According to DD-r2SCAN, Sn on Ga's site next to interstitial F in InGaZnO4 [P2/m] (with its cations ordered, in its lowest form at each charge) (remark: not checked against measurements) has a relaxation volume at charge +1, Fermi level at the top of the valence band of 18.5 Å³ and a defect relaxation volume in charge state +1 at EF = E_CBM of 22.2 Å³.
According to r2SCAN ΔSCF on r2SCAN+rVV10 geometries, an Al atom (bonded to 2 C and Cl, and to N of the surface) of intact adsorbed AlMe2Cl on β-Si3N4(0001) termination carrying 6.0 NH2 + 6.0 NH per nm² (coverage 0.67 per nm²) (remark: not checked against measurements) has an Al 2p3/2 core-electron binding energy shift (ΔCEBE) relative to Al attached to 2 C and Cl in an isolated (CH3)2AlCl molecule of -3.42 eV, an initial-state part of the Al 2p3/2 shift (relative to Al bonded to 2 C and Cl in gaseous AlMe2Cl) of -2.22 eV and a final-state (screening) part of the Al 2p3/2 shift (relative to Al bonded to 2 C and Cl in gaseous AlMe2Cl) of -1.20 eV.
According to HSE06 hybrid DFT, the Zr_Si–V_O center in low quartz (SiO2) (charge +1, spin 1/2, about C1 symmetry, nucleus: O with 2 Si at 1.60 to 1.61 Å, 3.83 Å from the atom with the most spin) (remark: this charge is never the stable one) has a ¹⁷O hyperfine coupling (Axx + Ayy + Azz)/3 of -2.96 MHz, a ¹⁷O anisotropic hfi parameter (A∥ − a)/2 of -0.69 MHz, an electric quadrupole interaction constant eQV_zz/h of O-17 of -5.34 MHz, an electric field gradient asymmetry parameter of 0.18, a net unpaired spin inside the atomic Voronoi polyhedron of 0.004 electrons and a local p-channel spin population (PAW-sphere projection) of 0.003 electrons.
At the ωB97M-V//r2SCAN+rVV10 level, the reaction O-H* + Hf(NMe2)4 → O-Hf(NMe2)3* + HNMe2 (Hf(NMe2)4 = tetrakis(dimethylamido)hafnium) at a full inhibitor layer of 2,2,6,6-tetramethyl-3,5-heptanedione (enol) (bound by Hthd + OH* → C11H19O2* + H2O; 1.7 per nm²) on a-HfO2 slab with 6.7 surface OH per nm² (1.19 nm² cell) (remark: not checked against measurements; a surface atom is drawn up, over an unknown barrier; an unconfirmed saddle; one patch of a glass that a learned potential made) shows an apparent barrier (transition state vs. separated reactants) of 1.02 eV, a barrier height measured from the adsorbed state of 1.78 eV and a transition-state destabilization by the inhibitor (positive if raised), inhibited minus uninhibited surface at their respective best sites of 3.15 eV.
At the RPBE//rev-vdW-DF2 level, CH3C(C)CHC(CH3)CO* dissociation into CH3C(C)CHCCH3* and CO* on Ru(0001) shows an activation energy from the adsorbed reactant of 0.90 eV.
At the r2SCAN+rVV10 level, a surface O atom (bonded to Ir, and to Si of the adsorbate; 0.8 Å above the adsorbate-free surface's top heavy atom) beside reacted Si(OEt)4 (split into C6H15O3Si (on Ir and O) and C2H5O (on Ir)) on O-covered Ir(111) (0.25 ML, fcc sites, 2×2) (coverage 0.98 per nm²) (remark: other products may be lower) shows an oxygen–iridium bond length of 1.99 Å and an interatomic distance of the O-Si bond (substrate to adsorbate) of 1.59 Å.
According to PBEsol on HSE06 geometries, the Au_Si–C_Si center in Si (charge 0, spin 1/2, about Cs symmetry, nucleus: Si with 4 Si at 2.35 to 2.37 Å, 3.88 Å from the atom with the most spin, mean of 2 alike) has a net unpaired spin inside the atomic Voronoi polyhedron of 0.034 electrons.
According to r2SCAN+rVV10//rev-vdW-DF2, SiH2Br2_ads on molybdenum (321) (remark: the same calculation in rev-vdW-DF2 missed its lab check on binding energies; some starts fell apart, so it may be short-lived) has an adsorption Gibbs free energy ΔG_ads(T, p) at T = 200 °C and p = 10 Pa, harmonic approximation of 0.07 eV, an adsorption Gibbs free energy ΔG_ads(T, p) at T = 300 °C and p = 10 Pa, harmonic approximation of 0.32 eV and an adsorption Gibbs free energy ΔG_ads(T, p) at T = 400 °C and p = 10 Pa, harmonic approximation of 0.56 eV.
At the HSE06 (relaxed in HSE06) level, Cl on O's site in amorphous Ga-Zn oxide (Ga:Zn = 1:5) (Fermi level at the conduction band minimum, against ½Cl2 and ½O2) (remark: a learned potential made the glass; not checked against measurements; some of its traps are shallow in r2SCAN, and may ionise in a larger cell) shows a standard deviation of the formation energy over sites, charge state -1 of 0.59 eV.